Simulation summary

Crystal, Symmetry, Functional, Result
La2Pd4CuSi3 (lanthanum palladium copper silicide), "P-4m2, tetragonal", r2SCAN meta-GGA, ε′(633 nm) -2.3; imaginary part of the dielectric constant at a wavelength of 633 nm 11
LaY3Pt2 intermetallic, "Pmc2_1, orthorhombic", r2SCAN meta-GGA, ε′(633 nm) -2.6; imaginary part of the dielectric constant at a wavelength of 633 nm 19
LaIrPdSn2 intermetallic, "P4/nmm, tetragonal", r2SCAN meta-GGA, La 5d contribution to N(E_F) in states per eV per La atom 0.80; La 4f contribution to N(E_F) in states per eV per La atom 0.086; Ir 5d contribution to N(E_F) in states per eV per Ir atom 0.34; Pd 4d contribution to N(E_F) in states per eV per Pd atom 0.18; Sn 5s contribution to N(E_F) in states per eV per Sn atom 0.046; Sn 5p contribution to N(E_F) in states per eV per Sn atom 0.31
C8H18Cu2I2N2, "P2_1/c, monoclinic", r2SCAN+rVV10 shifted to the HSE06 gap, "real part of the refractive index for E ∥ b at 589 nm 1.78; n (λ = 589 nm, E at 10° to c) 1.78; index of refraction at 12° to the a-axis for a wavelength of 589 nm 1.82"
Cs3Sb2Br6Cl3, "P-3m1, trigonal", r2SCAN+rVV10, heat of formation -1.5 eV atom⁻¹
LuAgP2S6, "P-31c, trigonal", r2SCAN+rVV10, formation energy relative to the convex hull 0.0 meV per atom; E_coh per atom 4.15 eV atom⁻¹; ρ 4.07 g/cm^3
FeRh4Zn2In intermetallic, "P4/mmm, tetragonal", r2SCAN meta-GGA, unscreened Drude plasma energy 4.78 eV; minimum unscreened plasma energy over polarizations 4.64 eV; lowest plasmon energy ħω_pl 13.31 eV; α_s (opaque sample) 42 %; fraction of daylight transmitted by a 10-nm-thick film 19 %; spectral width of the indefinite-permittivity range 0.00 eV
C4H20MnN4Te2, "C2/c, monoclinic", r2SCAN+rVV10, ratio of bulk to shear moduli (K/G) 2.63; longitudinal sound velocity 2.95 km/s; v_t 1.48 km/s; mean sound velocity v_m 1.66 km/s; Debye temperature (Θ_D) 231 K; minimum lattice thermal conductivity 0.72 W/mK
Ba2Rh3PdSb4 (barium rhodium palladium antimonide), "P-4m2, tetragonal", r2SCAN meta-GGA, imaginary part of the interband dielectric function at 3 eV 6.6; imaginary part of the interband dielectric function at 5 eV 8.5
Ba6Te2Se3S, "C2/m, monoclinic", r2SCAN+rVV10, electron density-of-states effective mass 0.95 m_0; conduction-band effective DOS at 300 K 2.3e+19 per cm³; energy distance from the lowest conduction band to the next 0.46 eV; hole effective mass 0.73 m_0; hole DOS mass m_dh 0.89 m_0; hole effective density of states (Nv) at 300 K 2.1e+19 per cm³
In2GeIBrCl2, "I4mm, tetragonal", r2SCAN+rVV10, formation energy relative to the convex hull 168 meV per atom; E_coh per atom 2.86 eV atom⁻¹; ρ 4.34 g/cm^3; formation energy with SOC -0.721 eV atom⁻¹
PdAu3Zn4 intermetallic, "Pmma, orthorhombic", r2SCAN meta-GGA, spectral position of the reflectivity minimum 490 nm; reflectance at the dip 47 %
K2PuCl6 (potassium plutonium chloride), "P-1, triclinic", r2SCAN+rVV10 shifted to the HSE06 gap, n_∞ 1.72; clamped-ion dielectric permittivity ε(∞) 2.97; index of refraction at 589 nm 1.76; long-wavelength birefringence 0.040; birefringence Δn at 589 nm 0.050; Abbe's number 26
Ba21Al40, P31m, r2SCAN meta-GGA, mean Ba Bader volume 28.8 Å^3; mean Al Bader volume 27.0 Å^3
La2AsS, R-3m, r2SCAN+rVV10, imaginary part of the interband dielectric function at 0.5 eV 4.4; imaginary part of the interband dielectric function at 0.75 eV 1.2; imaginary part of the interband dielectric function at 1 eV 0.53; imaginary part of the interband dielectric function at 1.25 eV 0.34; imaginary part of the interband dielectric function at 1.5 eV 0.31; imaginary part of the interband dielectric function at 2 eV 1.3
ordered Mg0.25Cd0.75O, "P-43m, cubic", r2SCAN meta-GGA, ΔE(VB1–VB2) 0.00 eV